Calculated properties

Ag3Mn [Pm-3m], lattice parameters set to MnPt3 values
functional: LDA+SOC
density of states within about 0.2 eV of the Fermi level: 0.939 states/eV per atom
largest spin moment on one atom: 3.739 μB
largest orbital moment on one atom, in size: 0.009 μB

Ag2CaSSe3Sn [P1]
functional: DFT-PBEsol
energy of formation: -0.62 eV/atom